Crystal, Symmetry, Case, Functional, Remark, Result
wurtzite AlN, P63mc, Sb on Al's site, r2SCAN with HSE06 band edges, -, number of unpaired electrons (q = +2) 0.00; number of unpaired electrons (q = +1) 1; number of unpaired electrons (q = 0) 0.00; number of unpaired electrons (q = -1) 1; number of unpaired electrons (q = -2) 0.00
yttrium pentaphosphide, P21/m, "S(P) center, site 4f at 0.29 0.53 0.4", r2SCAN with HSE06 band edges, further charges may be stable, (+1/0) thermodynamic transition level above the valence band edge 0.67 eV; (+1/0) thermodynamic transition level below the conduction band edge 0.04 eV